Calculated properties

1. ZrTiCo6Al4 (I4/mmm): PET-OMat-S (machine-learned potential) E_form -0.5 eV/atom
2. Ti3InB4 (Pmmm): HSE θ_D from the mean sound velocity 766.8 K
3. Y2C electride: GGA-PBEsol density of electronic states g(E) within roughly 0.2 eV on either side of the Fermi level 0.932 states/eV per atom, mean Fermi velocity ⟨v_F⟩ 2.288 10⁵ m/s
4. NiCu3 (P4/mmm): AM05 mean atomic volume 11 A^3/atom
5. La2Al2Se3S (Pm): HSE (remark: doubtful: it includes the strain energy of another functional's geometry) E_mix (ref. LaAlSe2 and LaAlS2, both P21/m) 12.88 meV per atom
6. Sc4Te5Se (C2): HSE mean atomic volume 29 A^3/atom
7. Sr2SnSiO6 (P21): HSEsol calculated bandgap energy 4.3 eV
8. MgSn2BiAs (Cmc21): GGA-PBEsol Bi–neighbour distance averaged over the 6 closest atoms 3.124 Å
9. Zr3Sc3Ru2Pt4 (I4/mmm): r2SCAN+D3(BJ)+SOC (remark: doubtful) E_mix (ref. Sc3RuPt2 and Zr3RuPt2, both P4/mmm) -8.279 meV per atom
10. Ir5Ni (P4/mmm), -2% biaxial strain in the (110) plane: HSE12 density of electronic states g(E) within roughly 0.2 eV on either side of the Fermi level 0.573 states/eV per atom, energy difference ΔE with respect to the unstrained lattice 24.09 meV per atom, mean in-plane stress σ_∥ (positive = tensile) -14.99 GPa
11. InHSe (P-1): RPA@r2SCAN E_form -0.4 eV/atom
12. TiIrCo4 (F-43m): MACE-MPA-0 (machine-learned potential) polycrystalline P-wave velocity 5.533 km s⁻¹, isotropic aggregate V_S 2.894 km s⁻¹, θ_D from the mean sound velocity 418.0 K
13. Ca6Se3S2 (C2/m): LDA mean atomic volume 25 A^3/atom
14. CsRbPtH2 (R3m): HSE a 5.419 Å, lattice parameter c 18.25 Å, density 4.460 g cm⁻³, mean NN distance 2.186 Å
15. HgPbS2 (P-4m2): LDA CBM effective mass 0.24 m₀
16. TiW2O8 (P-3m1): PET-OMat-S+D3(BJ) (machine-learned potential) mean atomic volume 16 A^3/atom
17. MnFe (Cmmm): PBEsol+DMFT maximum long-time d-shell magnetic moment in the paramagnetic phase 0.795 μB, largest instantaneous d-shell magnetic moment 2.200 μB, quasiparticle mass enhancement 1.961
18. K2BeO2 (I4/mmm): SCAN calculated bandgap energy 3.2 eV
19. SnP (C2/m): HSE calculated bandgap energy 0.8 eV
20. Ag2HgCl3I (P1): GGA-PBEsol CBM effective mass 0.31 m₀
21. Al2BNP2 (Cm): HSE mean atomic volume 14 A^3/atom
22. InGa4AlSb6 (P3m1): r²SCAN E_form -0.2 eV/atom
23. InGeTe3 (P-31m): r2SCAN+D3(BJ) a 7.144 Å, lattice parameter c 7.227 Å, density 5.928 g cm⁻³, mean NN distance 2.628 Å, Ge–neighbour distance averaged over the 4 closest atoms 2.532 Å
24. RbPBr6 (C2/m), +1.5% (001) biaxial strain: LDA (remark: doubtful: the gap is so narrow that the bands may be crossed or inverted) calculated bandgap energy 0.1 eV